Simulation summary

Crystal & Symmetry & System & Method & Remark & Formation energy [eV per atom] \\
\hline
Hf2SSe3 & - & 2D slab & PBE & doubtful: it includes the strain energy of another functional's geometry & -1.40 \\
GeInSbTe4 & - & 2D slab & LDA & doubtful: it includes the strain energy of another functional's geometry & -0.11 \\
BiTaO4 & Cmmm & started as P2/m & PBE & doubtful: it includes the strain energy of another functional's geometry & -2.10 \\
LaVRe2Si & C2/m & - & PBE & - & -0.09 \\
Ti4W2AlSn & R-3m & - & vdW-DF-C09 & - & -0.24 \\
BiNbBr8 & C2/m & - & LDA & doubtful: it includes the strain energy of another functional's geometry & -1.04 \\
Ba3Ti2SnO9 & Cmmm & - & PBE & doubtful: it includes the strain energy of another functional's geometry & -2.72 \\
HfFeCoNi & P4mm & - & PBEsol & - & -0.16 \\
ScPtCu4 & F-43m & - & PET-OMat-S (machine-learned potential) & - & -0.39 \\
Zr2W2C3 & R3m & - & LDA & doubtful: it includes the strain energy of another functional's geometry & -0.49 \\
Ta2VC3 & Immm & - & LDA & doubtful: it includes the strain energy of another functional's geometry & -0.56 \\
In3Al2BN6 & Cm & - & PBEsol & - & -0.42 \\
Sc2V2NiAg & P4/mmm & - & PBEsol & - & 0.00 \\
Au4InAs & F-43m & - & MACE-MPA-0 (machine-learned potential) & - & 0.11 \\
NbSi3C4 & P3m1 & - & MACE-MPA-0 (machine-learned potential) & - & -0.10 \\
Ta6ZrSiC4 & P-6m2 & - & PBE & - & -0.52 \\